bare a-InGaZnO4, surface Ga atom (bonded to 4 O, and to S of the adsorbate; 1.7 Å below the adsorbate-free surface's top heavy atom) beside intact adsorbed EtSH, coverage 0.86 per nm²; r2SCAN+rVV10 (remark: one small patch, and a learned potential made the glass; at best metastable, as a reacted form is lower); shortest Ga-O bond distance: 1.84 Å; d_max(Ga–O): 2.07 Å; r(Ga_surf–S_ads): 2.56 Å
zinc-blende GaSb (F-43m), Mg on Ga's site, charge -1, no free-carrier scattering; HSE06 (partly with r2SCAN force constants) + T-matrix and Boltzmann transport (remark: the same calculation in r2SCAN missed its lab check on dopants that give free carriers; the defect's scattering is probably a little low); defect concentration giving ΔκL/κL,0 = −10% at 300 K: 1.3e+19 cm^-3; defect concentration giving ΔκL/κL,0 = −50% at 300 K: 1.9e+20 cm^-3
Cl2 adsorbed on bare monoclinic HfO2(-111), coverage 0.76 per nm², intact; rev-vdW-DF2//r2SCAN+rVV10 (remark: not checked against measurements; at best metastable, as a reacted form is lower in r2SCAN+rVV10); adsorption energy, negative when adsorption is favourable: -0.66 eV
SiH2CH3 adsorbate on Ni-terminated δ-Ni2Si(100) (lattice axes b < a < c); RPBE//rev-vdW-DF2 (remark: the same calculation in rev-vdW-DF2 missed its lab check); E_form (ref. CH4(g), SiH4(g), H2(g)): -0.94 eV
MFM capacitor of P4mm-phase BaTiO3 (001) with its O-terminated RuO2(110) top and bottom electrodes shorted, 11 cation planes thick, ending in BaO, rutile RuO2 strained to fit the film, single domain; PBEsol with a finer k-mesh on r2SCAN+rVV10 geometries (remark: the same calculation in HSE06 missed its lab check; an interface reacted; sensitive to spin); electron barrier Φe at the interface with negative bound polarization charge: 0.59 eV; n-type SBH (polarization into the interface): 0.52 eV; hole Schottky barrier height with polarization pointing away from the interface: 1.21 eV; hole Schottky barrier height with polarization pointing toward the interface: 1.28 eV
HCO adsorbed on Co/Si-terminated CoSi2(110); optB88-vdW//rev-vdW-DF2 (remark: the same calculation in rev-vdW-DF2 missed its lab check); E_form (ref. CH4(g), H2O(g), H2(g)): 1.14 eV
Ge-O bond breaking by HCl(aq) in a cluster model of germanium (GeH2(GeH3)-OH), 3 further explicit waters, etchant at 1 mol/L, its parts already together, associative path; ωB97M-V/SMD//B3LYP-D4 (remark: this method missed its lab check); complexation free energy at 25 °C (reactant complex minus separated reactants): 9.1 kJ/mol; free energy of TS1 with respect to the isolated reactants at 25 °C (Ge–Cl formation with 2 H transfers): 23.8 kJ/mol; Gibbs free energy of the intermediate (adduct) relative to the separated reactants at 25 °C: -8.2 kJ/mol; product-complex free energy at 25 °C, referenced to the free reactants: -7.3 kJ/mol
vapor-phase conversion of GeH4 and Zn(C2H5)2 into GeH3CH2CH3 and ZnH(C2H5) by exchange of ligands; ωB97X-D3(BJ); entropy of activation at 298 K with respect to the free reactants (singlet channel, 1 bar standard state): -157.3 J/(mol K); ZPE correction to the singlet barrier height measured from the isolated reactants: 4.4 kJ/mol